Q: What does LDA on r²SCAN+rVV10 geometries give for a free-standing (110) film of 12 cation layers cut from polar orthorhombic (Pca21) HfO2 (polar axis c, bare) (remark: not checked against measurements)?
A: The γ_surf (mean of both faces) is 1.88 J/m2, the ΔE vs. bulk monoclinic (P21/c) is 405.0 meV per cation, the E(parent bulk) − E(monoclinic P21/c bulk) is 48.6 meV per cation and the magnitude of the vacuum-level step across the film is 0.01 eV.

Task: estimate the LDA on r²SCAN+rVV10 geometries result for a freestanding (110)-oriented film of GeO2 in the α-PbO2 structure (Pbcn, 4 cation layers thick) (bare slab, Miller indices for a 4.3 × 5.3 × 4.8 Å cell) (remark: not checked against measurements).
Answer: γ_surf (mean of both faces) 1.53 J/m2, energy above the bulk P42/mnm rutile phase 482.5 meV per cation, bulk energy difference ΔE (parent crystal minus P42/mnm rutile) 91.3 meV per cation and magnitude of the vacuum-level step across the film 0.01 eV

Q: What does LDA on r²SCAN+rVV10 geometries give for a free-standing (111) slab of polar orthorhombic (Pca21) Hf0.5Zr0.5O2 with 2 cation layers (c-axis polarization, alternating hafnium and zirconium planes, uptake of 4 H2O per face, negative face gaining 1 H⁺ from the positive face, both per 45 Å² cell) (remark: not checked against measurements)?
A: The γ_surf (mean of both faces, relative to the crystal and free H2O at 0 K) is -0.70 J/m2, the relative energy (references: bulk monoclinic P21/c and free H2O, 0 K) is -453.2 meV per cation, the E(parent bulk) − E(monoclinic P21/c bulk) is 43.3 meV per cation and the ΔE per cell for H2O uptake by the bare film (ΔE < 0 is favorable) is -12.325 eV.

Q: What does LDA on r²SCAN+rVV10 geometries give for a free-standing (110) film of 6 cation layers cut from rutile (P42/mnm) TiO2 (bare) (remark: not checked against measurements)?
A: The γ_surf (mean of both faces) is 0.81 J/m2 and the magnitude of the vacuum-level step across the film is 0.00 eV.